| crystal | space group | system | observed | method | result |
|---|---|---|---|---|---|
| tetragonal WMoO6 | P4/nmm, No. 129 | +1% (110) biaxial strain, out-of-plane dimension fixed | - | PBEsol | lowest optical phonon at the zone centre (negative if imaginary) -231.2 cm⁻¹ |
| monoclinic SnC2O6 | C2, No. 5 | - | - | SevenNet-l3i5 (machine-learned potential) | lowest optical phonon at the zone centre (negative if imaginary) 89.86 cm⁻¹ |
| stishovite (silica) | P4_2/mnm, No. 136 | [110] axis strained uniaxially by -1.2% | unstrained SiO2 (amorphous): electronic permittivity = 2.25 | PBEsol | lowest optical phonon at the zone centre (negative if imaginary) 214.2 cm⁻¹; mean electronic relative permittivity 3.461 |
| SnGe4Si | P3m1 | -2.25% biaxial strain in the (11-20) plane | - | PBE | lowest optical phonon at the zone centre (negative if imaginary) 42.25 cm⁻¹ |